uncoated θ-TaN(0001) whose outermost layer is Ta, ordered monolayer of the phosphonic acid C18H39O3P (R-PO(OH)2 → RPO3H* + ½ H2, R = octadecyl) / r2SCAN+rVV10 on rev-vdW-DF2 geometries (remark: this kind of calculation missed its lab check; at one density or more, a head's P has sunk onto the metal, so it's no plain phosphonate; at one density or more, a packing that reacted further is lower, so the layer may not last; at one density or more, a proton has passed between the heads, so the equation gives their average form) / SAM packing density with the lowest energy per adsorbate (3.36 vs 3.84 vs 4.48) 3.84 molecules/nm²